Simulation summary

Compound, Case, Method, Remark, Result
m-HfO2, "hafnium-site tungsten, net spin 1 μB at charge +1 and 2 μB at charge 0", DD-r2SCAN, the host also self-traps holes; such values missed their lab check, emission width at 0 K (hole capture at charge 0) 0.54 eV
beta-Si3N4, "silicon-site rhenium, net spin 0 μB at charge -3 and 1 μB at charge -4", HSE, one charge is never the lowest (negative U); an unsure charge correction; such values missed their lab check, emission width at 0 K (hole capture at charge -4) 0.59 eV
Si, "tantalum in an interstitial position, net spin 2 μB at charge +1 and 1 μB at charge 0", r²SCAN, the spin is unsure; such values missed their lab check, emission width at 0 K (electron capture at charge +1) 0.09 eV; emission width at 0 K (hole capture at charge 0) 0.09 eV
4H-SiC, "carbon-site selenium, on the hexagonal site of C, net spin 1 μB at charge +1 and 0 μB at charge 0", DD-r2SCAN, such values missed their lab check, emission width at 0 K (hole capture at charge 0) 0.50 eV